We ran r2SCAN+rVV10 on the reaction B-N + HF → B-F + H-N of one molecule with one B-N bond in sp²-bonded amorphous BN (post-reaction configuration for one typical 1.46 Å bond, original first shell of the attacked B: 3 N, of the leaving N: 3 B at 121° and 129° to the bond) (remark: the glass is a bond-switching model) and found that its net charge on the attacked B by Bader partitioning is 2.34 e, its Bader effective charge of the departing N atom is -1.92 e, its Bader charge of the fluorine from the molecule is -0.86 e and its AIM charge on the hydrogen atom being transferred is 0.41 e.
When the reaction O-[C3H9Si]* + ZrCl4 → O-ZrCl3* + [C3H9Si]Cl at a full inhibitor layer of (dimethylamino)trimethylsilane (bound by SiMe3(NMe2) + H* → SiC3H9* + C2H7N; 2.8 per nm²), less one molecule per cell, on amorphous SiO2 with 4.1 OH/nm² (1.45 nm² supercell, gas pressure 10 Pa) is calculated with transition-state theory on optB88-vdW//r2SCAN+rVV10 (remark: not checked against measurements; one patch of a glass that a learned potential made; the slab has a lower form; with estimated vibrations), the log10 of the site-normalised net rate (s⁻¹) at 150 °C, parallel reactions not considered is -8.5, the log10 of the site-normalised net rate (s⁻¹) at 250 °C, parallel reactions not considered is -6.9 and the log10 of the site-normalised net rate (s⁻¹) at 350 °C, parallel reactions not considered is -5.8.